Simulation summary

Compound; Symmetry; Functional; Result
C₁₄H₁₁NO; No. 2; r2SCAN+rVV10; "average Bader charge of C 0.11 e; average Bader charge of H 0.10 e; average Bader charge of O -1.24 e; average Bader charge of N -1.34 e"
TaFe₃Ni₁₂; No. 123; r2SCAN meta-GGA; formation energy per atom -0.2 eV/atom
MnNi₄; No. 87; r2SCAN meta-GGA; g(EF) 0.73 per eV per atom
TbCuPb; No. 186; r2SCAN meta-GGA; cell volume per atom 22 Å³/atom